Calculated properties

- Ag₂Sc [I4/mmm, no. 139], r2SCAN structure: LAK mean Fermi velocity 6.60 ×10⁵ m/s
- Nb₃Bi₂S₆ [P6₃/mcm, no. 193], r2SCAN structure: PBEsol mean Fermi velocity 3.99 ×10⁵ m/s
- Pd₃La₇ [P6₃mc, no. 186], r2SCAN structure: PBEsol mean Fermi velocity 1.90 ×10⁵ m/s
- Ru₂CaAs₂ [I4/mmm, no. 139], r2SCAN structure: r2SCAN with spin–orbit coupling mean Fermi velocity 6.18 ×10⁵ m/s
- InPd₅Se [P4/mmm, no. 123], r2SCAN structure: r2SCAN with spin–orbit coupling mean Fermi velocity 4.35 ×10⁵ m/s
- Rh₃YC [Pm3̄m, no. 221], r2SCAN structure: HSE06 mean Fermi velocity 6.34 ×10⁵ m/s
- FeSi-type GaPd, r2SCAN structure: LAK mean Fermi velocity 7.35 ×10⁵ m/s
- ZrRhGa [P-62m], r2SCAN structure: r2SCAN with spin–orbit coupling mean Fermi velocity 3.91 ×10⁵ m/s
- Be₅Hf [P6/mmm, no. 191], r2SCAN structure: LAK mean Fermi velocity 5.71 ×10⁵ m/s
- pyrite-type Bi₂Pt [Pa3̄, no. 205], r2SCAN structure: r2SCAN with spin–orbit coupling (remark: without dispersion, so weakly bound layers or chains may lie too far apart) mean Fermi velocity 5.23 ×10⁵ m/s
- Zn₃Au₆Sr₂ [R3̄c, no. 167], r2SCAN structure: HSE06 mean Fermi velocity 7.87 ×10⁵ m/s
- NiNbAs₂ [Pnma, no. 62], r2SCAN structure, axes b < a < c: LAK mean Fermi velocity 3.71 ×10⁵ m/s